[PBEsol on r2SCAN geometries] GaN(0001) with 0.75 ML OH and 0.25 ML H2O on top Ga sites, recoil ejection of Ga(OH) from the surface, T = 0 K, supercell area 1.05 nm², outward normal recoil of the whole Ga(OH) species, with its Ga atom 2.34 Å deeper than the topmost atom and 3 Ga–N bonds to the surface (remark: not checked against measurements): frozen-atom removal energy (to take neutral Ga(OH) far away with every atom frozen) = 7.24 eV
[PBEsol on HSE06 geometries] monoclinic HfO2 [P21/c], S on O's site next to Ti on Hf's site, charge +1, spin 1/2, on the O site with 3 Hf at a mean 2.08 Å, about C1 symmetry, nucleus: Hf with 6 O at 2.07 to 2.19 Å and 1 S at 2.49 Å, 2.49 Å from the atom with the most spin (remark: this charge is never the stable one; the isotropic part lacks core polarization): isotropic ¹⁷⁷Hf hyperfine coupling a = -7.84 MHz, axial ¹⁷⁷Hf hyperfine coupling b (A∥ = a + 2b) = -0.48 MHz
[r2SCAN+rVV10] hydroxylated α-cristobalite SiO2(101) (single silanols, 4.9 OH/nm²), band of the antisymmetric deformation of CH3 bonded to N (mixed with the umbrella of CH3 bonded to N; 12 modes per cell) at the reacting site after the step La-O-H* + Hf(NMe2)4 → La-O-Hf(NMe2)3* + HNMe2 (earlier: LaCp3 binds at O-H and loses Cp as CpH, then H2O replaces the grafted group's Cp with OH, releasing CpH (twice)), 1.6 nm² per periodic cell (remark: such values missed their lab check in r2SCAN+rVV10; other bonds also changed, which the equation doesn't show; the product may have lower forms): harmonic wavenumber (intensity-weighted mean) = 1481 cm-1, harmonic wavenumber with D in place of H = 1064 cm-1
[DFT (LDA)] wurtzite AlN with Li on 16.7% of the cation sites and P on 16.7% of the cation sites, stress-free, one quasi-random Al32Li8P8N48 cell, uniform polarization reversal through the layered hexagonal structure (remark: the same calculation in r2SCAN+rVV10 missed its lab check; real films switch at far lower fields): intrinsic coercive field from the path's steepest slope (forward) = 18.6 MV/cm, intrinsic coercive field from the path's steepest slope (backward) = 21.9 MV/cm
[DFT (LDA)] KTaO3 (perovskite, 8 f.u. cell, 4 Nb in place of Ta), single SQS cell, no applied stress, space group Cc, pseudocubic a ≤ b ≤ c, one domain, 0 K, clamped lattice (remark: the same calculation in r2SCAN+rVV10 missed its lab check; the cell is polar, so this may be a frozen ferroelectric's response; the soft mode is very sensitive to the pseudopotentials): mean static permittivity = 202, static permittivity along a = 186, static permittivity along b = 209, static permittivity along c = 209
[LDA on r2SCAN+rVV10 geometries] a free-standing (0001) film of 7 cation layers cut from wurtzite (P63mc) ZnO, 2×2 cell, with 2 × (OH⁻ added on the positive face and H⁺ added on the negative face) per 36 Å² cell (remark: not checked against measurements; sensitive to the arrangement of H): vacuum level at the polarization's positive face minus that at its negative face = -0.38 eV
[RPBE//rev-vdW-DF2] (CH3)3CN-precovered Mo(321) (3.0 (CH3)3CN per nm²) with adsorbed NH2, slab cell with a surface area of 1.67 nm² (remark: the same calculation in rev-vdW-DF2 missed its lab check on clean surfaces; the layer has a lower arrangement that the search missed; the search may have missed a lower arrangement of the layer; the clean surface's cell may differ in width): change in adsorption energy from the clean surface (positive if weaker) = 0.38 eV
[HISS] an O vacancy with 2 N in place of 2 O beside it near the interface of amorphous Al2O3 on amorphous InGa3Zn2O8, 0.7 Å into the amorphous Al2O3 from interface 1 (remark: one site in one model; shallow levels aren't counted; the defect moves or rebonds away from this site; includes a wider rearrangement of the stack; a more oxidized form may be more stable; a broken-symmetry spin state): stable charge with the Fermi level at the VBM of amorphous InGa3Zn2O8 = 6 e
[DD-r2SCAN] beta-gallium sesquioxide, defect pair of a C atom occupying an O lattice site and an O vacancy defect, on O bonded to 3 Ga at 1.91 Å on average and O bonded to 4 Ga at 2.01 Å on average, magnetization 1 μB per cell at charge +1 and 0 μB per cell at charge 0, not the lowest-energy form at charge +1 (remark: one charge is never the lowest (negative U); the host also self-traps holes; such values missed their lab check): emission width at 0 K (hole capture at charge 0) = 0.53 eV
[harmonic transition-state theory on optB88-vdW//rev-vdW-DF2] reaction Ir(MeCp)(chd)* → Ir(cyclo[C(CH2)CHCHCHCH])(chd)* + H* on Ir(111) precovered with 5.6 CO per nm², 1.61 nm² cell, chd: 1,3-cyclohexadiene (remark: the same calculation in rev-vdW-DF2 missed its lab check on clean surfaces' barriers; includes a transfer of charge that depends on the cell, and is probably overstated; may be too fast, as any rise to the separated fragments isn't counted): log10 of the forward rate constant in s⁻¹ (200 °C) = 4.5, log10 of the forward rate constant in s⁻¹ (300 °C) = 5.9, log10 of the forward rate constant in s⁻¹ (400 °C) = 6.8
[DFT-PBEsol] amorphous InGaZnO4 with a surface OH density of 6.9 nm⁻², band of the bend of OH bonded to two Zn (the higher in wavenumber of 2 such; one mode per cell) at the reacting site after the step O-H* + O-AlMe2* → (O)2AlMe* + CH4 (earlier: AlMe3 monomer binds at O-H and loses Me as CH4), 1.2 nm² per periodic cell (remark: such values missed their lab check in r2SCAN+rVV10; one small patch, and a learned potential made the glass; another conformer than in r2SCAN+rVV10; the product may have lower forms): harmonic wavenumber = 758 cm-1
[DFT-r2SCAN] amorphous In-Ga-O with In:Ga = 1:5, Ga atom (with a share of the trapped electrons; neighbours O at 1.89, 1.92 and 1.92 Å; H at 2.13 Å; nearest metal Ga at 2.39 Å; 1.44 Å from the defect) at an O vacancy holding one H (charge -1; as H on metal; the missing O was bonded to 1 In and 2 Ga; nearest metals Ga at 1.4 Å, Ga at 1.6 Å, In at 2.4 Å, Ga at 2.9 Å and Ga at 3.4 Å) (remark: not checked against measurements; a learned potential made the glass; metals trap two of the electrons, and in HSE06 such forms are almost never as stable as charge +1; without the cell's charged background, about 0.2 eV higher per unit of positive charge; with the core hole its sign may differ): initial-state Ga 1s binding-energy shift (relative to its element's mean in the defect-free film) = -0.11 eV, initial-state Ga 1s binding-energy shift (relative to the same atom without the defect) = -0.05 eV
[r2SCAN with semicore states] amorphous Ga-Zn-O with Ga:Zn = 1:1, Ga atom (bonded to 4 O at 1.84 to 1.94 Å), pristine, quenched model 7 (remark: such values missed their lab check; a learned potential made the glass): quadrupole coupling C_Q of ⁷¹Ga = 27.1 MHz
[HSE06 (partly with r2SCAN force constants) + T-matrix and Boltzmann transport] bixbyite diindium trioxide, Zn atom occupying an In lattice site, site In (C2), q = +3, 2 unpaired electrons, free-carrier scattering off, N_def = 1×10²⁰/cm³ (remark: the same calculation in r2SCAN missed its lab check on dopants that give free carriers; the defect's scattering is probably a little low; leaves out scattering by the defect's spin or reorientation; rough, as an atom is too loosely held to be harmonic): lattice thermal conductivity at 200 K = 12.1 W/(m K), lattice thermal conductivity at 400 K = 6.85 W/(m K), lattice thermal conductivity at 600 K = 5.06 W/(m K)
[r2SCAN molecular dynamics] InP [F-43m], recoiling P atom, bonded to 4 In, 144-atom cell at 0 K, kicked along [0.17 -1 0.01], 48° from pointing at a bonded neighbour, on a line that passes 1.7 Å from the In atom 4.6 Å ahead, one trajectory after a recoil of 15.7 eV: kinetic energy of the struck atom (at 3.42 fs) = 15.13 eV, kinetic energy of the struck atom (at 5.76 fs) = 14.17 eV, kinetic energy of the struck atom (at 8.18 fs) = 12.87 eV, kinetic energy of the struck atom (at 12.06 fs) = 10.77 eV, kinetic energy of the struck atom (at 17.77 fs) = 9.05 eV, kinetic energy of the struck atom (at 25.39 fs) = 8.43 eV
[r2SCAN+rVV10] Pt(110)/P21/c-Hf0.5Zr0.5O2(001)/Pt(110) heterostructure in short circuit, 8 cation planes thick, ordered alloy, clamped to the polar phase's lattice, twofold axis a along the polar phase's long axis, fcc Pt strained to fit the film, abrupt single-domain model, planes counted from an interface, mean of both sides (remark: not checked against measurements; the electrode is strained by up to 5.7%; an electrode reconstructed): mean cation Bader charge in cation plane 1 = 2.54 e, mean cation Bader charge in cation plane 2 = 2.66 e, mean cation Bader charge in cation plane 3 = 2.66 e, mean cation Bader charge in cation plane 4 = 2.66 e
[DFT-r2SCAN] Pt interstitial in a-Si2N2O, charge q = -1, EF − E_VBM = Eg/2, mean of the per-cell minimum-energy sites (remark: not checked against measurements; a learned potential made the glass): solution energy (against bulk Pt) = 2.17 eV, solution energy (against a free Pt atom) = -3.50 eV
[LAK ΔSCF on r2SCAN geometries] amorphous InGaZnO_x (In/Ga/Zn molar ratio 2/1/3), In atom (neighbours O at 2.07, 2.12, 2.12 and 2.19 Å; H at 1.77 Å; nearest metal Zn at 2.86 Å; 1.77 Å from the defect) at interstitial H (charge -1; as H on metal; nearest metals In at 1.8 Å, Zn at 2.4 Å, Zn at 2.5 Å, In at 2.8 Å and Zn at 3.0 Å) (remark: not checked against measurements; a learned potential made the glass; usually not the lowest form at this charge; without the cell's charged background, about 0.2 eV higher per unit of positive charge): core-level In 3d binding-energy shift (relative to its element's mean in the defect-free film) = -0.35 eV
[r2SCAN+rVV10] oxygen adatom on a single layer of SnO in vacuum, with no substrate (remark: at one charge the adatom has sunk in, nearly as a split interstitial; one charge is never the lowest in HSE06 (negative U); such values missed their lab check): transition level above valence band (-1/-2) = 2.18 eV, transition level below conduction band (-1/-2) = 1.24 eV, transition level relative to the vacuum level (-1/-2) = -3.67 eV
[ωB97M-V/SMD//B3LYP-D4] transition state 2 in the aqueous-phase scission of the Ge-O bond of Ge(OGeH3)2(OH)-OGeH3, a cluster model of GeO2, by intact-O-O H2O2, 3 further explicit waters, etchant at 1 mol/L, associative path; at this point: H transfer: Ge-O Wiberg bond order (bond to the leaving group) = 0.59, intrinsic atomic orbital charge on the central Ge = 1.69 e, intrinsic atomic orbital charge on the leaving O = -0.83 e
[RPBE] O diffusion along the coincidence interface of Ir(111) with N-terminated WC-type TaN(0001), matched at 16:13 surface cells, rotated by 13.9°, TaN strained by 2.7% and 2.7% (remark: the same calculation in r2SCAN missed its lab check; an idealized interface; metastable, as the host can rebuild around the defect; some host atoms leave their sites in the lowest form): segregation energy from its most stable site in bulk Ir (negative if bound) = -2.29 eV
[rev-vdW-DF2//r2SCAN+rVV10] amorphous Al2O3 with a surface F coverage of 7.2 nm⁻², etch step *AlF2 + *O + HF(g) + HF(g) → *AlF2-F + *O-H + HF(g) (HF splitting its H-F bond over AlF2 and O, with a second HF as the proton's relay), initial coordination shell of the Al atom at the site: 2 F at 1.65 and 1.72 Å, 2 O at 1.79 and 1.82 Å, supercell area 1.11 nm² (remark: not checked against measurements; a better way to the gas may need less; a higher saddle may lie on the way; a lower path may exist; one patch of a glass that a learned potential made; one site of one small amorphous model; the barrier may be largely the molecule's release from another site; the surface is metastable, as it has a lower form): overall barrier (largest rise from any state to a later one, desorption included) = 1.42 eV
[LAK ΔSCF on r2SCAN geometries] amorphous InGaZnO_x (In/Ga/Zn molar ratio 1/1/2), Ga atom (with a share of the trapped electrons; neighbours O at 1.84, 1.90 and 2.03 Å; nearest metal Zn at 2.56 Å; 1.59 Å from the defect) at an O vacancy (charge 0; the missing O was bonded to 2 In, 1 Ga and 1 Zn; nearest metals Ga at 1.6 Å, In at 1.9 Å, Zn at 2.3 Å, In at 2.7 Å and Ga at 3.0 Å) (remark: not checked against measurements; a learned potential made the glass; includes a lasting rearrangement of the glass): core-level Ga 2p binding-energy shift (relative to its element's mean in the defect-free film) = -0.50 eV
[binary-encounter-Bethe (BEB) theory on G0W0 levels//ωB97X-D3(BJ)] gaseous NHtBu, name: tert-butylaminyl radical (remark: this method missed its lab check): peak total electron-impact ionization cross section = 13.8 Å²